Computed values

Compound; Symmetry; Theory; Remark; Shortest H–neighbor distance in the first coordination shell [Å]; Longest H bond length in the first coordination shell [Å]
GaLiCs₂H₄F₂; C2/m; GGA-PBEsol; -; 1.723; 1.723
VTaH; Cm; GGA-PBEsol; -; 1.774; 1.939
HInO₂; Pmn2₁; GGA-PBE; doubtful; 1.042; 1.042
NiN6H12O4; C2/m; r²SCAN+rVV10; -; 1.020; 1.022
γ-HMnO₂; P2₁/c; r²SCAN; -; 1.016; 1.016
LaHO₂; P2₁/m; r²SCAN; -; 0.967; 0.967
PdN₆H₁₂O₄; C2/m; r²SCAN+rVV10; -; 1.017; 1.018
KLiH2O2; Pm; GGA-PBE; -; 0.969; 0.973